With BLYP, we obtain for Sc4CS3 (I4/mmm, no. 139) a near-Fermi-level density of states (DOS, window half-width ≈ 0.4 eV) of 0.370 states/eV per atom.
Calculations on a Zn_Ge center in Co2SrGeP (I4mm, no. 107) (1 in 5) with HSE06 yield a near-Fermi-level density of states (DOS, window half-width ≈ 0.4 eV) of 0.256 states/eV per atom.
With PBEsol, we obtain for an In_Nb center in alpha-Pd3Nb (1 in 9) a near-Fermi-level density of states (DOS, window half-width ≈ 0.4 eV) of 0.493 states/eV per atom.
Calculations on an As_Ir center in Cu3Au-type Ir3Ti (1 in 24) with PBEsol yield a near-Fermi-level density of states (DOS, window half-width ≈ 0.4 eV) of 0.611 states/eV per atom.
With PBEsol, we obtain for In3Ge (I4/mmm, no. 139) a near-Fermi-level density of states (DOS, window half-width ≈ 0.4 eV) of 0.432 states/eV per atom.
With r2SCAN+SOC, we obtain for a Hf_Ti center (next to 3 C) in Al2Ti5C2N (R-3m, no. 166) (1 in 20) a near-Fermi-level density of states (DOS, window half-width ≈ 0.4 eV) of 0.371 states/eV per atom.
Calculations on a neutral V_Al center in AlNi2Nb (P6_3/mmc, no. 194) (32-atom cell) with MS0 yield a near-Fermi-level density of states (DOS, window half-width ≈ 0.4 eV) of 0.610 states/eV per atom.
Calculations on Zn substituting for Al (site 3 of 3) in Ca2Ag4Al5 (Fmmm) (1 in 15) with HSE12s yield a near-Fermi-level density of states (DOS, window half-width ≈ 0.4 eV) of 0.280 states/eV per atom.
With PBEsol, we obtain for In substituting for Bi in Bi2O2Te (I4/mmm) (25% In) a near-Fermi-level density of states (DOS, window half-width ≈ 0.4 eV) of 0.154 states/eV per atom.
With r2SCAN+rVV10, we obtain for a neutral V_W center (next to 12 Co, 1 Nb and 3 Ta) in Co8W2NbTa (P3m1, no. 156) (36-atom cell) a near-Fermi-level density of states (DOS, window half-width ≈ 0.4 eV) of 1.024 states/eV per atom, a spin polarization near E_F of -31.07 %, a M_tot per cell of 39.27 Bohr magnetons and a maximum site-projected spin moment of 1.708 Bohr magnetons.
Calculations on Nb substituting for Ta in TaSiC2 (P-4m2) (1 in 8) with optB88-vdW yield a near-Fermi-level density of states (DOS, window half-width ≈ 0.4 eV) of 0.284 states/eV per atom.
Calculations on AgNpCsS3 (Cmcm, no. 63) with PBEsol yield a near-Fermi-level density of states (DOS, window half-width ≈ 0.4 eV) of 0.996 states/eV per atom, a spin polarization near E_F of 100 % and a maximum site-projected spin moment of 2.976 Bohr magnetons.